Simulation summary

ZnIn2Se3 (space group No. 156) | r2SCAN | mean atomic volume 28.4 Å³ per atom
ScMgPt2 (space group No. 123) | r2SCAN+rVV10 | mean atomic volume 16.4 Å³ per atom